First-principles data

[DFT-r2SCAN] MnRh2Se4 in Fd-3m: electron effective mass = 0.39 m_e